DFT (PBE) gives tetragonal In3PAs2 [I-4m2, no. 119] (remark: without LO-TO splitting) a highest-frequency Γ mode without LO–TO splitting of 285 1/cm.

MS2 gives tetragonal intermetallic RhNi3Al4 [P4/mmm, no. 123] an electronic density of states near the Fermi level (within about 0.2 eV) of 0.344 states/eV per atom.

DFT (PBEsol) gives rhombohedral ZrTaC2 (zirconium tantalum carbide) [R-3m, no. 166] (+1% strain applied along the [0001] axis) an average volume per atom of 12 Å^3/atom.

GW (G0W0 from PBE) gives trigonal MgCdZnS3 (magnesium cadmium zinc sulfide) [P3m1, no. 156] a computed band gap of 2.7 eV.

MS2 predicts that tetragonal intermetallic Re3Ir [I4/mmm, no. 139] has an electronic density of states near the Fermi level (within about 0.2 eV) of 0.736 states/eV per atom and an average Fermi velocity of 5.730 10⁵ m/s.

DFT (PBEsol) gives monoclinic Ti7NiSi8 (titanium nickel silicide) [Cm, no. 8] (ε_biax = -0.8% in the (100) plane) a computed band gap of 0.0 eV.

hybrid DFT (HSE06) gives trigonal CdZnO2 (cadmium zinc oxide) [P3m1, no. 156] (ε_biax = -2% in the (0001) plane) a computed band gap of 1.4 eV.

DFT (PBE) gives trigonal Ba3P2As4I4 [P3m1, no. 156] an average volume per atom of 39 Å^3/atom.

In the lab, Al0.5In0.5N (alloy, wurtzite, P63mc) shows an optical gap of 2.56 eV (film, sputtered on sapphire, degenerate n-type 10^20-10^21 cm-3, Burstein-Moss shifted). GW (G0W0 from PBE) predicts that trigonal InAlN2 (indium aluminum nitride) [P3m1, no. 156] (-4.5% strain applied along the [0001] axis) has a computed minimum direct band gap of 2.168 eV.

DFT (PBEsol) gives tetragonal AuGaTe2 (gold gallium telluride) [I4/mcm, no. 140] an average volume per atom of 25 Å^3/atom.

DFT (r2SCAN) predicts that tetragonal LaCuOTe [P4/nmm, no. 129] has a me* of 0.44 mₑ.

MACE-MPA-0 (machine-learned potential) predicts that orthorhombic BaSrHfPbO6 [Pmm2, no. 25] (remark: without LO-TO splitting) has a highest-frequency Γ mode without LO–TO splitting of 702 1/cm.